Simulation summary

Calculations on substitutional H on an O site (H_O) in low-density amorphous InGaZnO4 (5.53 g/cm³) (charge state 0, H bonded to Ga (1.58 Å), closest O 2.44 Å away from H) with r2SCAN meta-GGA (remark: a learned potential made the glass) yield a Bader charge of H of -0.43 e.

With r2SCAN meta-GGA, we obtain for substitutional hydrogen on an oxygen site, H_O, in amorphous indium gallium zinc oxide (In:Ga:Zn = 2:1:1) (charge: 0, H–In bonds: 2.01 Å, 2.25 Å, 2.28 Å, H to nearest O: 2.65 Å) (remark: a learned potential made the glass) a Bader charge of H of -0.46 e.

With r2SCAN meta-GGA, we obtain for an H-occupied O vacancy in amorphous Ga-Zn oxide with Ga:Zn = 2:1 (q = 0, d(H–Ga) = 1.68 Å, 1.68 Å, d_min(H···O) = 2.39 Å) (remark: a learned potential made the glass) a Bader charge of H of -0.45 e.

With r2SCAN meta-GGA, we obtain for hydrogen at an interstitial site (H_i) in Pd (space group Fm-3m, cubic) (alternative low-energy site, H coordinated by 6 Pd, 1.96 Å from the nearest ideal Pd position) (remark: run without spin, though r2SCAN would give the crystal moments) a Bader charge of H of -0.04 e and a Bader volume of H of 2.6 Å³.